At the HSE06 on r²SCAN geometries level, the recoil ejection of SiF3 from the surface of H-passivated Si(100)-2×1 (one H on every dimer atom) after an uptake of 2.5 HF/nm² (1.18 nm² cell, 0 K, initial velocity along the outward normal given to the whole SiF₃ unit, which is anchored by 1 Si-Si bond and whose Si sits 0.93 Å below the top atom) (remark: the same calculation in r2SCAN missed its lab check on differences between elements' cohesive energies) shows an unrelaxed binding energy of SiF₃ (cost of removal as a neutral unit, all atoms fixed) of 2.75 eV.